{"compound": "m-phase Hf₀.₅Zr₀.₅O₂ (P21/c) containing yttrium at 9.38% and vanadium at 9.38% of all cations", "system": "stress-free, one quasi-random Hf13Zr13Y3V3O64 cell", "method": "DFT (PBEsol)", "remark": "not checked against measurements", "shortest axis of the pseudocubic unit cell [Å]": 5.110, "middle pseudocubic lattice parameter [Å]": 5.164, "longest pseudocubic lattice parameter [Å]": 5.337}
{"compound": "Hf₀.₂₅Zr₀.₇₅O₂:Si (6.25 cat%) in the monoclinic P21/c phase", "system": "stress-free, one quasi-random Zr23Hf7Si2O64 cell", "method": "r2SCAN meta-GGA", "remark": "not checked against measurements", "shortest axis of the pseudocubic unit cell [Å]": 5.141, "middle pseudocubic lattice parameter [Å]": 5.176, "longest pseudocubic lattice parameter [Å]": 5.372}